DFT results

crystal & symmetry & system & method & result \\
\hline
rhombohedral InBNAs & R3m & - & PET-MAD-S 1.6 (machine-learned potential) & E_f -0.2 eV per atom \\
trigonal Ge2Si5C5 & P3m1 & at 1 GPa & r2SCAN+rVV10 & DOS near EF (about ±0.4 eV) 0.198 states/eV per atom \\